Simulation summary

| compound | symmetry | case | method | remark | result |
|---|---|---|---|---|---|
| C54 titanium disilicide | #70 | dilute-limit Zr incorporation | r²SCAN | it replaces Ti; with a chemical potential of -1.59 eV for the replaced atom | dissolution energy from the elemental solute -1.22 eV |
| (1 0 -1)-oriented RhYSr2O6 surface | #14 | top layer O, then O and O | r²SCAN | - | E_vac − EF 5.06 eV |